Calculated properties

| Crystal | System | Theory | Remark | Result |
|---|---|---|---|---|
| initially clean GaAs(110) after adsorption of 1.5 F atoms per nm² | reaction 1/2 F2(g) → F(surface), 1.35 nm² surface cell | HSE06//r²SCAN+rVV10 | r2SCAN+rVV10 missed its lab check on metals; a rebuilt layer, which a real surface needn't reach | ΔE_r averaged over coverage from 0 to this value -3.08 eV |
| bare RuO2(110) | ordered monolayer of the alcohol C4H10O (R-OH → RO* + H*, R = butyl, H* on a surface anion), 2.55 molecules per nm², 1 per cell | BEEF-vdW on rev-vdW-DF2 geometries | not checked against measurements; r2SCAN+rVV10's magnetism here may be an artefact | WF of the uncoated surface 5.78 eV |